Calculated properties

tetragonal TlCs2I5 (space group I4mm) by r2SCAN+rVV10 => nearest neighbours (Tl–I) 2.83 Å, nearest neighbours (Cs–I) 4.03 Å
CaPbZn2F8 (space group I-4) by r2SCAN => hole mass (in the ab plane) 10 m_e, hole mass (along c) 2.3 m_e
monoclinic SnTiNiSe3 (space group P2_1/m) by r2SCAN+rVV10 => states at the Fermi level per eV per atom of its element (Ni 3d) 0.16, states at the Fermi level per eV per atom of its element (Ti 3d) 0.38, states at the Fermi level per eV per atom of its element (Sn 5s) 0.007, states at the Fermi level per eV per atom of its element (Sn 5p) 0.023, states at the Fermi level per eV per atom of its element (Se 4p) 0.053
triclinic Fe2Cs4S5 (space group P-1) by r2SCAN+rVV10 => nearest neighbours (Fe–S) 2.22 Å, nearest neighbours (Cs–S) 3.31 Å